DFT results

[PBE0-D3(BJ)//ωB97X-D3(BJ)] the gas-phase reaction Mo(N(CH3)2)4 + SiH3OH → Mo(N(CH3)2)3(OSiH3) + HN(CH3)2, second reactant: a molecular model of a lone silanol, in its smallest model; surface modeled: silica (remark: not checked against measurements): ΔH_rxn at 298 K = -23.6 kJ mol⁻¹
[harmonic transition-state theory on r2SCAN+rVV10//rev-vdW-DF2] elementary step HCOOH* + * → COOH* + H* on Mo(110) (remark: the same calculation in rev-vdW-DF2 missed its lab check on barriers): base-10 logarithm of the forward reaction rate constant in s⁻¹ at 200 °C = 10.3, base-10 logarithm of the forward reaction rate constant in s⁻¹ at 300 °C = 10.9, base-10 logarithm of the forward reaction rate constant in s⁻¹ at 400 °C = 11.3, lg(k_rev/s⁻¹) at 300 °C, site-normalised, unit coverages = 4.6, base-10 logarithm of the reactive sticking coefficient at 300 °C = 0.0
[ωB97M-V//r2SCAN+rVV10] HNMe2 adsorbed on bare Si0.5Ge0.5(100), with buckled dimers (p(2×2)), coverage 0.82 per nm², intact (remark: the same calculation in r2SCAN+rVV10 missed its lab check; one random arrangement of the alloy): adsorption energy (negative if bound) = -2.14 eV
[r2SCAN+rVV10] F-terminated Si(100)-(2×1) (one F per dimer atom), etch step (*Si)2(*SiF)SiF + H2O(g) → (*Si)2(*SiF)Si(OH) + HF(g) (H2O replacing F), computational cell spanning 1.18 nm² in the surface plane: length of the newly formed Si–O bond in the product = 1.64 Å
[optB88-vdW//r2SCAN+rVV10] clean (110) facet of W, reaction [C3H9O3Si]* + HfCl4 → Cl* + [C3H9O3Si]HfCl3* at a full inhibitor layer of trimethoxy(phenyl)silane (bound by SiPh(OMe)3 → SiC9H13O3* + ½ H2; 1.3 per nm²), cell footprint 1.48 nm² (remark: not checked against measurements): E(adsorbed products) − E(separated reactants) = -1.54 eV
[DD-PBE0] F on O's site in amorphous In-Zn oxide (In:Zn = 1:2), at an O site originally bonded to Zn at 1.86 Å, Zn at 1.90 Å, Zn at 1.90 Å (remark: a learned potential made the glass; not checked against measurements; one site in one model): (+/−) defect level below the bottom of the conduction band = -0.90 eV
[r2SCAN+rVV10] a free-standing (001) film of 12 cation layers cut from polar orthorhombic (Pca21) HfO2, polar axis c, 1×2 cell, with 1 × (O²⁻ added on the positive face and O²⁻ taken off on the negative face) per 52 Å² cell (remark: not checked against measurements): interlayer separation Δz between cation planes 1 and 2 (plane 1 at the positive polar surface) = 2.551 Å, interlayer separation Δz between cation planes 2 and 3 (plane 1 at the positive polar surface) = 2.485 Å, interlayer separation Δz between cation planes 3 and 4 (plane 1 at the positive polar surface) = 2.493 Å, interlayer separation Δz between cation planes 4 and 5 (plane 1 at the positive polar surface) = 2.516 Å, interlayer separation Δz between cation planes 5 and 6 (plane 1 at the positive polar surface) = 2.516 Å, interlayer separation Δz between cation planes 6 and 7 (plane 1 at the positive polar surface) = 2.518 Å
[r2SCAN+rVV10//rev-vdW-DF2] SiClF3* → SiF3* + Cl* on C49 TiSi2(021) (Si-terminated, a < c < b setting) (remark: not checked against measurements): surface reaction energy ΔE, each adsorbate in its own cell = -1.17 eV
[r2SCAN+rVV10] fluorinated (10-10) facet of wurtzite-phase ZnO carrying 11.9 F per square nanometre, ligand transfer F* + Zn(C2H5)2 → C2H5* + ZnF(C2H5), which hands C2H5 to a top Zn atom (originally bonded to 4 F and 1 O), simulation cell with a 1.34 nm² cross-section parallel to the surface (remark: this method missed its lab check on barriers; its electronic state is in doubt; other bonds change too; the saddle may be that of another motion; the surface is metastable, as it has a lower form): activation energy E_a, referenced to the adsorbed state = 0.21 eV, largest cumulative energy rise from any state to a later one on the reaction and desorption pathway = 1.06 eV
[PBE0-D3(BJ)//ωB97X-D3(BJ)] fragmentation of vapor-phase CF3OCH3 on electron capture into a structurally rearranged CF3OCH2⁻ ion and a neutral hydrogen atom, parent molecule: methyl trifluoromethyl ether (remark: not checked against measurements): E_th (thermochemical, 0 K) = 2.02 eV
[B3LYP-D4/C-PCM with no outer waters] [SbOF(OH)4]²⁻ in aqueous solution, octahedral structure, 2S + 1 = 1: Sb-F distance = 2.052 Å, Sb–O_oxo distance = 1.908 Å, shortest Sb–O(hydroxo) bond distance = 2.026 Å, Sb–OH bond length (max) = 2.051 Å
[HSE06] V_O–2F complex near the interface of a-SiO2 on a-InGaZnO4, 1.3 angstroms inside the InGaZnO4 (amorphous) from interface 1 (remark: one site in one model; shallow levels aren't counted): thermodynamically stable charge state for all Fermi levels in the gap of amorphous InGaZnO4 = 0.00 e